First-principles data

- RbO2F2 in C2/m, (010) surface, 4.4 Å film: v2-sregTM (remark: doubtful: the cells may differ in a second way, such as a distortion that only some of them made, so their differences needn't come from the stated change) work function φ 5.66 eV
- Mg2Zn6S7Se in P3m1, Au substituting for Zn (site 3 of 6), 1 in 18: r2SCAN a 3.876 Å, lattice parameter c 25.59 Å, avg. dopant–NN distance (4 neighbors) 2.518 Å, volume change per atom 0.445 %
- ScBiS3 in P21/m: PBEsol directionally averaged hole effective mass (harmonic mean) 0.612 m_0, isotropic shear modulus μ (Hill approximation) 17.46 GPa, VRH Young's modulus 44.96 GPa, VRH Poisson's ratio 0.288, polycrystalline P-wave velocity 3.539 km/s
- magnesium lead selenide Mg3Pb4Se7 in C2/m: r2SCAN volume per atom 25.9 Å3/atom
- zirconium aluminum nitride Zr3AlN2 in P63/mmc, Nb_{Zr} center (6-fold site), substituted fraction x = 1/24: HSE06 density of electronic states g(E) within roughly 0.4 eV on either side of the Fermi level 0.323 states/eV per atom
- intermetallic La5Pd2Au in I4/mcm, neutral Au_{La} center (14-fold site), pure-element reservoirs, 32-atom supercell: MS-B86bl (remark: doubtful: it includes the strain energy of another functional's geometry) formation energy -0.92 eV
- ZrSn3S5Te3 in P3m1, I substituting for S (site 1 of 5), 1 in 15: r2SCAN+D3(BJ) substitution energy 0.07 eV
- Ba3Br4Cd4Sb4Sr in Pm: HSE06 computed bandgap 0.80 eV